| Crystal | Space group | Method | Result |
|---|---|---|---|
| Sc₄C₂BiS | P-6m2 | r²SCAN | plasma frequency 3.39 eV; rms Fermi velocity 5.97 ×10⁵ m/s; resistivity times mean free path 33.2 ×10⁻¹⁶ Ω m²; lowest plasma frequency 0.92 eV; highest plasma frequency 4.10 eV; resistivity times mean free path along best axis 23.9 ×10⁻¹⁶ Ω m² |
| BaIrAsF | P4/nmm | r²SCAN | plasma frequency 3.02 eV; rms Fermi velocity 4.68 ×10⁵ m/s; resistivity times mean free path 25.5 ×10⁻¹⁶ Ω m²; lowest plasma frequency 0.27 eV; highest plasma frequency 3.69 eV; resistivity times mean free path along best axis 17.1 ×10⁻¹⁶ Ω m² |
| Ag₆F₅ | C2/m | r²SCAN | plasma frequency 2.41 eV; rms Fermi velocity 4.80 ×10⁵ m/s; resistivity times mean free path 41.5 ×10⁻¹⁶ Ω m²; lowest plasma frequency 1.82 eV; highest plasma frequency 2.77 eV; resistivity times mean free path along best axis 30.0 ×10⁻¹⁶ Ω m² |
| V₅Cr₆Mn | Cmmm | r²SCAN | plasma frequency 4.48 eV; rms Fermi velocity 3.77 ×10⁵ m/s; resistivity times mean free path 10.6 ×10⁻¹⁶ Ω m²; lowest plasma frequency 3.87 eV; highest plasma frequency 5.13 eV; resistivity times mean free path along best axis 8.07 ×10⁻¹⁶ Ω m² |
| AuAlSn | P4/nmm | r²SCAN | plasma frequency 6.06 eV; rms Fermi velocity 9.71 ×10⁵ m/s; resistivity times mean free path 13.8 ×10⁻¹⁶ Ω m²; lowest plasma frequency 5.89 eV; highest plasma frequency 6.14 eV; resistivity times mean free path along best axis 13.5 ×10⁻¹⁶ Ω m² |
| La₃ScMg₂ | Cmmm | r²SCAN | plasma frequency 2.40 eV; rms Fermi velocity 2.38 ×10⁵ m/s; resistivity times mean free path 21.8 ×10⁻¹⁶ Ω m²; lowest plasma frequency 2.30 eV; highest plasma frequency 2.49 eV; resistivity times mean free path along best axis 19.7 ×10⁻¹⁶ Ω m² |
| MgHf₂Pt₉ | P4/mmm | r²SCAN | plasma frequency 3.75 eV; rms Fermi velocity 4.06 ×10⁵ m/s; resistivity times mean free path 16.7 ×10⁻¹⁶ Ω m²; lowest plasma frequency 3.56 eV; highest plasma frequency 3.85 eV; resistivity times mean free path along best axis 15.7 ×10⁻¹⁶ Ω m² |
| Sc₈NiZn₂ | C2/m | r²SCAN | plasma frequency 1.39 eV; rms Fermi velocity 1.53 ×10⁵ m/s; resistivity times mean free path 43.2 ×10⁻¹⁶ Ω m²; lowest plasma frequency 1.16 eV; highest plasma frequency 1.65 eV; resistivity times mean free path along best axis 32.2 ×10⁻¹⁶ Ω m² |
| RuSe2 | C2/m | r2SCAN+rVV10 | plasma frequency 0.25 eV; rms Fermi velocity 1.26 ×10⁵ m/s; lowest plasma frequency 0.18 eV; highest plasma frequency 0.32 eV; resistivity times mean free path along best axis 730 ×10⁻¹⁶ Ω m² |
| Ti₃MoNi | Cmcm | r²SCAN | plasma frequency 2.93 eV; rms Fermi velocity 2.43 ×10⁵ m/s; resistivity times mean free path 15.2 ×10⁻¹⁶ Ω m²; lowest plasma frequency 1.98 eV; highest plasma frequency 3.30 eV; resistivity times mean free path along best axis 12.3 ×10⁻¹⁶ Ω m² |
| CeAuPb | P6₃/mmc | r²SCAN | plasma frequency 1.71 eV; rms Fermi velocity 2.98 ×10⁵ m/s; resistivity times mean free path 57.1 ×10⁻¹⁶ Ω m²; lowest plasma frequency 1.27 eV; highest plasma frequency 1.89 eV; resistivity times mean free path along best axis 48.9 ×10⁻¹⁶ Ω m² |
| Mn₃Co₂RuAs₃ | Amm2 | r²SCAN | plasma frequency 3.24 eV; rms Fermi velocity 3.42 ×10⁵ m/s; resistivity times mean free path 17.1 ×10⁻¹⁶ Ω m²; lowest plasma frequency 2.51 eV; highest plasma frequency 3.99 eV; resistivity times mean free path along best axis 11.6 ×10⁻¹⁶ Ω m² |
| Sc3RuGe3 | C2/m | r²SCAN | plasma frequency 2.42 eV; rms Fermi velocity 3.24 ×10⁵ m/s; resistivity times mean free path 28.1 ×10⁻¹⁶ Ω m²; lowest plasma frequency 2.11 eV; highest plasma frequency 2.77 eV; resistivity times mean free path along best axis 22.3 ×10⁻¹⁶ Ω m² |
| CoTaTe₅ | Cmcm | r2SCAN+rVV10 | plasma frequency 2.85 eV; rms Fermi velocity 4.52 ×10⁵ m/s; resistivity times mean free path 28.3 ×10⁻¹⁶ Ω m²; lowest plasma frequency 1.98 eV; highest plasma frequency 4.01 eV; resistivity times mean free path along best axis 15.4 ×10⁻¹⁶ Ω m² |
| HfNiRhPt | Pmmm | r²SCAN | plasma frequency 4.19 eV; rms Fermi velocity 4.92 ×10⁵ m/s; resistivity times mean free path 15.6 ×10⁻¹⁶ Ω m²; lowest plasma frequency 3.71 eV; highest plasma frequency 4.50 eV; resistivity times mean free path along best axis 13.5 ×10⁻¹⁶ Ω m² |
| Nd₂Co₂Al | Immm | r²SCAN | plasma frequency 3.31 eV; rms Fermi velocity 3.96 ×10⁵ m/s; resistivity times mean free path 19.4 ×10⁻¹⁶ Ω m²; lowest plasma frequency 2.63 eV; highest plasma frequency 3.87 eV; resistivity times mean free path along best axis 14.3 ×10⁻¹⁶ Ω m² |